DFT results

Task: estimate the one-shot HSE06 on r2SCAN+rVV10 orbitals and geometries result for a freestanding (100)-oriented ZrO2 thin film 6 cation layers thick, cut from the ferroelectric orthorhombic Pca2_1 phase (c is the polar axis, 1×2 cell, bare, 1 Y substituting Zr plus 1 interstitial H atom(s) per 51 Å² cell, in the outermost cation layer) (remark: the same calculation in r2SCAN+rVV10 missed its lab check; the doped film is only metastable; the doped film is only metastable with the dopants in the middle).
Answer: segregation energy ΔE_seg (zero for Y at the film centre, negative = more stable) -1.607 eV per Y

Task: estimate the r2SCAN on r2SCAN+rVV10 geometries result for a freestanding (100)-oriented Hf0.5Zr0.5O2 thin film 6 cation layers thick, cut from the ferroelectric orthorhombic Pca2_1 phase (polar axis c, Hf and Zr in alternate planes, 1×2 cell, bare, doped with 1 Y for Hf and 1 interstitial H per 51 Å² cell, dopants in the outermost cation layer at the face with the lower vacuum level before doping) (remark: the same calculation in r2SCAN+rVV10 missed its lab check; the doped film is only metastable; the doped film is only metastable with the dopants in the middle).
Answer: segregation energy ΔE_seg (zero for Y at the film centre, negative = more stable) -1.628 eV per Y